Computed values

formula  symmetry  case  functional  remark  result  lab value
Cd6Ga7Nb3O24  R-3c  -  r²SCAN with independent particles and HSE06's gap  -  absorption coefficient at 589 nm 0.00 per μm  -
Cs2Si2Se5  C2/c  -  r²SCAN+rVV10 with independent particles and HSE06's gap  -  absorption coefficient at 589 nm 0.00 per μm  -
monoclinic potassium azide  C2/m  gap: HSE06, wavelength: 589, thickness: 500  an independent-particle absorption spectrum (r²SCAN, shifted to HSE06's gap)  on HSE06's gap  absorption coefficient at 589 nm 0.00 per μm; theoretical maximum solar cell efficiency for a film 500 nm thick 0.0 %; refractive index at a wavelength of 589 nm 1.76; birefringence (λ = 589 nm) 0.828  KN3 (I4/mcm): size of the birefringence = 0.14 (at 589 nm, approximate value)
monoclinic KHgScS₃  P2₁/m  gap: HSE06, wavelength: 589, thickness: 500  an independent-particle absorption spectrum (r²SCAN+rVV10, shifted to HSE06's gap)  on HSE06's gap  absorption coefficient at 589 nm 0.00 per μm; theoretical maximum solar cell efficiency for a film 500 nm thick 2.1 %; refractive index at a wavelength of 589 nm 2.47; birefringence (λ = 589 nm) 0.565; Abbe value 11.3  -